DFT results

Mg2GeSiO6 (space group P21/c), (010) surface, 10.1 Å film; r²SCAN+rVV10; electron affinity (EA): 3.27 eV
CaZrV2O8(1 0 0) (space group I-4m2, no. 119), 3.5 Å thick film; hybrid DFT (HSE06); electron affinity (EA): 3.73 eV
Sc2CF2 (space group P-3m1), sheet, 1 layer; DFT-LDA; electron affinity (EA): 4.42 eV
cotunnite-type manganous fluoride(0 0 1) (space group Pnma, no. 62), 10.3 Å thick film; HSEsol (remark: not the ground state; doubtful: the cells may differ in a second way, such as a distortion that only some of them made, so their differences needn't come from the stated change); electron affinity (EA): 3.25 eV
MgV2Cl6 (space group C2/m, no. 12), freestanding sheet, 1L; rVV10 (remark: not the ground state); electron affinity (EA): 3.41 eV
Cu2HgIn2S5(0 1 0) (space group Cm, no. 8), 3.9 Å thick film; DFT (r2SCAN); electron affinity (EA): 4.01 eV
KTlSe3(1 1 0) (space group Cmc21, no. 36), 12.0 Å thick film; TASK; electron affinity (EA): 3.15 eV
AlB2N3, freestanding sheet; hybrid DFT (HSE06); electron affinity (EA): 1.29 eV
Hf4S5SeTe2 (space group Pm), sheet, 1 layer; r²SCAN+D3(BJ); electron affinity (EA): 4.85 eV
CsK2AsO4(1 0 0) (space group I-42m, no. 121), 12.7 Å thick film; DFT (PBEsol); electron affinity (EA): 2.12 eV
SnPt3S4Se4 (space group Cm, no. 8), freestanding sheet, 1L; DFT-LDA (remark: doubtful); electron affinity (EA): 5.09 eV
InGa2TeSe2 (space group Cm, no. 8), freestanding sheet, 1L; PBE0@PBE (remark: doubtful); electron affinity (EA): 3.33 eV
Ga2AlBAs4(0 1 0) (space group Cm, no. 8), 3.8 Å thick film; optPBE-vdW; electron affinity (EA): 3.95 eV
LuH2O2Cl(0 1 0) (space group P21/m, no. 11), 6.9 Å thick film; hybrid DFT (HSE06); electron affinity (EA): 2.25 eV
MgLa2SnO6 (space group R-3), (11-20) surface, 11.4 Å film; MVS; electron affinity (EA): 2.60 eV
La2OS2, thin film exposing the (010) face, roughly 8 angstroms thick, using the ordered phase's crystallographic axes; DFT (PBEsol); electron affinity (EA): 2.81 eV
Hf2ZrS4Se2 (space group Cm, no. 8), freestanding sheet, 1L; HSE06+D3; electron affinity (EA): 4.89 eV
ordered In0.4Al0.6Sb(1 0 0) (space group I-4m2, no. 119), 4.5 Å thick film; hybrid DFT (HSE06); electron affinity (EA): 3.52 eV
B5P2AsSb2 (space group Imm2), (010) surface, 6.8 Å film; HISS; electron affinity (EA): 4.40 eV
Sr2FeTaO6(0 1 0) (space group P21/c, no. 14), 5.6 Å thick film; DFT (PBEsol) (remark: not the ground state); electron affinity (EA): 3.01 eV
SrTeO4 (strontium tellurate) (space group Pbcn, no. 60), (1 0 0) face, 8.4 Å thick film; TASK; electron affinity (EA): 3.89 eV
SrBi2O6(11-20) (space group P-31m, no. 162), 5.6 Å thick film; DFT (r2SCAN); electron affinity (EA): 6.10 eV
ordered Si0.5Sn0.5(1 0 0) (space group C2, no. 5), 13.2 Å thick hydrogen-passivated film; DFT (PBEsol); electron affinity (EA): 3.61 eV
Mg2VBr6 (space group C2/m, no. 12), freestanding sheet, 1L; DFT-LDA; electron affinity (EA): 3.61 eV
AuAsO4(1 0 0) (space group I-4, no. 82), 12.1 Å thick film; PBEsol+D3(BJ); electron affinity (EA): 6.20 eV
Fr2ThI6(10-10) (space group P-3m1, no. 164), 21.8 Å thick film; rev-vdW-DF2; electron affinity (EA): 2.57 eV
H3OBr, sheet; DFT (r2SCAN) (remark: doubtful); electron affinity (EA): 2.06 eV
Cs2K2HgSb2 (space group R-3m), (11-20) surface, 15.2 Å film; PBEsol+D3(BJ); electron affinity (EA): 2.31 eV
PbCdOCl2 (space group P21/c), (010) surface, 12.0 Å film; r²SCAN+rVV10; electron affinity (EA): 3.31 eV
ordered K0.5Li0.5CuBr2(0 0 1) (space group I222, no. 23), 4.2 Å thick film; hybrid DFT (HSE06); electron affinity (EA): 2.31 eV
ZrSnSe4 (space group Imm2), sheet, 1 layer; DFT (r2SCAN) (remark: doubtful); electron affinity (EA): 4.61 eV
InBiSe2(10-10) (space group R-3m, no. 166), 11.0 Å thick film; optB86b-vdW; electron affinity (EA): 4.20 eV